Calculated properties

thermal ALD of CuAl on Al/Cu-terminated η2-CuAl(001) (axes b < c < a) from Cu(hfac)2, then AlCl3, then H2, doses: 10 Pa for 2 s then 100 Pa for 10 s then 100 Pa for 10 s, with 5 s purges, hfac: hexafluoroacetylacetonate / a mean-field microkinetic model on optB88-vdW//rev-vdW-DF2 (worse than guessing on published processes) (remark: this model missed its lab check; the precursor already loosens a ligand as it lands; the model has no sink for the precursor's carbon, so any that stays limits growth; saturation is unsure, as dense layers rebuild the surface; no growth of CuAl, with solid Al2O3 favoured; that may be false, as this functional puts deposition too far uphill) / net Al deposition per ALD cycle at 100 °C: 0.00 atoms/nm² / net Cu deposition per ALD cycle at 100 °C: 0.00 atoms/nm²
thermal ALD of RuAl on Al/Ru-terminated RuAl(110) from [RuCl2(CO)3]2, then Al(CH3CH(CH2)CH3)3, doses: 10 Pa for 2 s then 100 Pa for 10 s, with 5 s purges / a mean-field microkinetic model on RPBE//rev-vdW-DF2 (worse than guessing on published processes) (remark: this model missed its lab check; growth from the precursor alone may be false; the model has no sink for the precursor's carbon, so any that stays limits growth; unlimited, CVD-like growth from an endless supply of gas, off the film's composition) / net Al deposition per ALD cycle at 300 °C: 0.00 atoms/nm² / net Ru deposition per ALD cycle at 300 °C: 0.55 atoms/nm² / net Al deposition per ALD cycle at 400 °C: 0.00 atoms/nm² / net Ru deposition per ALD cycle at 400 °C: 8.1 atoms/nm²
thermal ALD of Ni2Al3 on Al-terminated Ni2Al3(10-11) from NiCp2, then Al(CH3)3, then H2, doses: 10 Pa for 2 s then 100 Pa for 10 s then 100 Pa for 10 s, with 5 s purges / a mean-field microkinetic model on optB88-vdW//rev-vdW-DF2 (worse than guessing on published processes) (remark: this model missed its lab check; the model has no sink for the precursor's carbon, so any that stays limits growth; no growth of Ni2Al3, with solid C favoured; that may be false, as this functional puts deposition too far uphill) / net Al deposition per ALD cycle at 200 °C: 0.0052 atoms/nm² / net Ni deposition per ALD cycle at 200 °C: 0.00 atoms/nm² / net Al deposition per ALD cycle at 300 °C: 0.00 atoms/nm² / net Ni deposition per ALD cycle at 300 °C: 0.00 atoms/nm²